| compound | case | theory | remark | segregation energy E_seg with respect to the middle of the film (negative values favor segregation) [eV per Si] |
|---|---|---|---|---|
| t-ZrO2 (101) slab in vacuum (P42/nmc, 6 cation layers) | subsurface-doped with 1 Si for Zr per 91 Å² cell (second cation layer), 1×2, clean, cell for indices 3.6 × 3.6 × 5.2 Å | LDA on r2SCAN+rVV10 geometries | the same calculation in r2SCAN+rVV10 missed its lab check | -0.140 |
| slab model of the monoclinic HfO2 (-111) surface (P21/c, free-standing, 6 cation layers) | with 2 H2O taken up on each face, doped with 1 Si for Hf per 44 Å² cell, dopants in the second cation layer | r2SCAN+rVV10 | this method missed its lab check | -0.281 |